[r2SCAN+rVV10] AlN(0001) at θ(F) = 0.75 ML with respect to top-layer Al, with 4.0 × 10¹⁴ HF cm⁻² adsorbed, 1.00 nm² cell (remark: a rebuilt layer, which a real surface needn't reach; from a provisional projection; the polar slab has an unscreened field): mean ICOHP of the intact N–Al back bonds before modification, for surface N bonded to 1 H of the added atoms = -5.55 eV, final-state average ICOHP of the unbroken back bonds to Al of surface N atoms having 1 added H neighbors = -5.56 eV